Q: What does HSE06 with independent particles give for Ag2HgSiTe4 (I-4) (wavelength: 248)?
A: The absorption coefficient α at λ = 248 nm from the HSE06 band structure is 86.07 per μm and the HSE06 high-frequency dielectric constant in the independent-particle approximation is 8.77.